| Formula | Case | Method | Remark | Segregation energy from the ninth atomic layer to the fourth atomic layer (between the dimer rows) (negative if favourable) [eV] |
|---|---|---|---|---|
| Cl-covered Ge(001)-2×1 | neutral S atom on Ge's site, 1.28 nm² cell | rev-vdW-DF2//r2SCAN+rVV10 | r2SCAN+rVV10 missed its lab check; the dopant has lost some of that site's bonds | -0.19 |